Calculated properties

According to r2SCAN, of the electrons alone, at long wavelengths, Rb$_{2}$NaSbSeS$_{3}$ (No. 8) has a Δn of 0.080 and a refractive index n of 1.994.

At the r2SCAN, of the electrons alone, at long wavelengths level, Ag$_{2}$Cr$_{3}$Hf$_{4}$Si$_{3}$O$_{24}$ (No. 30) shows a Δn of 0.121 and a refractive index n of 1.892.